Calculated properties

- β-Si3N4(0001) with 6.0 NH2/nm² and 6.0 NH/nm², band of the rock of CH3 bonded to C (mixed with the C-C stretch of CH3 bonded to C; 2 modes per cell) at the reacting site after the step N-H* + Ru(EtCp)(dmpd) → N-Ru(EtCp)* + Hdmpd (dmpd = 2,4-dimethylpentadienyl), 1.5 nm² per periodic cell: rev-vdW-DF2 (remark: not checked against measurements; the product may have lower forms) infrared intensity I_⊥ (per cell, field perpendicular to the surface plane) 0.2 km/mol
- OH-terminated α-cristobalite SiO2(101) with 4.9 single Si-OH groups per nm², band of the O-H stretch of OH bonded to Hf (the 2nd highest in wavenumber of 3 such; one mode per cell) at the reacting site after the step O-Hf(C5H5)(OH)2* + H2O → O-Hf(OH)3* + CpH (earlier: HfCp(NMe2)3 binds at O-H and loses NMe2 as HNMe2, then H2O replaces the grafted group's NMe2 with OH, releasing HNMe2 (twice)), 1.6 nm² per periodic cell: DFT (PBEsol) (remark: not checked against measurements; the product may have lower forms) infrared intensity I_⊥ (per cell, field perpendicular to the surface plane) 13 km/mol
- amorphous InGaZnO4 surface model (OH coverage = 6.9 nm⁻²), band of the Ga-O stretch of OH bonded to Ga (one mode per cell) at the reacting site after the step O-H* + Si(OEt)4 → O-Si(OEt)3* + EtOH, 1.2 nm² per periodic cell: r2SCAN+rVV10 (remark: not checked against measurements; one small patch, and a learned potential made the glass; the product may have lower forms) infrared intensity I_⊥ (per cell, field perpendicular to the surface plane) 15 km/mol
- bare Rh(111) surface, band of the bend of CH bonded to two C and Ru (the 6th highest in wavenumber of 6 such; 3 modes per cell) at the reacting site after the step RuCp2 → Ru(C5H5)* + C5H5*, 1.0 nm² per periodic cell: rev-vdW-DF2 (remark: not checked against measurements; the product may have lower forms) infrared intensity I_⊥ (per cell, field perpendicular to the surface plane) 1.5 km/mol
- clean Si(001)-(2×1) surface, band of the Ge-H stretch of GeH2 bonded to Ge (mixed with the antisymmetric Ge-H stretch of GeH2 bonded to two Ge; the higher in wavenumber of 2 such; one mode per cell) at the reacting site after the step Ge2H6(g) → Ge2H5* + H* (at the two atoms of one dimer (bare Si and bare Ge)), 2.4 nm² per periodic cell: r2SCAN+rVV10 (remark: not checked against measurements; the product may have lower forms) infrared intensity I_⊥ (per cell, field perpendicular to the surface plane) 2.3 km/mol
- (1-102)-oriented α-Al2O3 with a hydroxylated surface (4.1 terminal and 4.1 bridging OH sites/nm²), band of the bend of OH bonded to Al and Hf (the lower in wavenumber of 2 such; one mode per cell) at the reacting site after the step O-H* + HfCl4 → O-HfCl3* + HCl, 1.2 nm² per periodic cell: r2SCAN+rVV10 (remark: not checked against measurements; the product may have lower forms) infrared intensity I_⊥ (per cell, field perpendicular to the surface plane) 55 km/mol
- Ir(111), with a quarter layer of O in fcc hollows (2×2), band of the C-C stretch of CH bonded to two C and Pt (mixed with the scissor of CH2 bonded to C and Ir; the lower in wavenumber of 2 such; one mode per cell) at the reacting site after the step Pt(MeCp)Me3 → C9H15Pt* + H* (Pt(MeCp)Me3 dissociates at a C-H bond of the ring's methyl), 1.0 nm² cell: rev-vdW-DF2 (remark: not checked against measurements; the product may have lower forms) infrared intensity I_⊥ (per cell, field perpendicular to the surface plane) 6.5 km/mol
- bare Mo(110) surface, band of the antisymmetric deformation of CH3 bonded to Si (2 modes per cell) at the reacting site after the step SiMe3(NMe2) → SiMe3* + NMe2*, 1.1 nm² per periodic cell: rev-vdW-DF2 (remark: not checked against measurements; the product may have lower forms) infrared intensity I_⊥ (per cell, field perpendicular to the surface plane) 0.3 km/mol